Formula & Case & Functional & Remark & Nuclear quadrupole interaction constant C_Q(¹¹⁵In) [MHz] & η_Q \\
\hline
amorphous InGaZnO4 (a-InGaZnO4) & In atom (neighbours O at 2.04, 2.07, 2.08, 2.19 and 2.27 Å; nearest metal Ga at 2.92 Å; 2.31 Å from the defect) at an O vacancy (charge +2; the missing O was bonded to 2 In and 1 Ga; nearest metals In at 2.3 Å, Ga at 2.9 Å, In at 3.0 Å, Ga at 3.7 Å and Ga at 3.8 Å) & HSE06 on r2SCAN geometries & such values missed their lab check, which had only other elements; a learned potential made the glass & -323 & 0.49 \\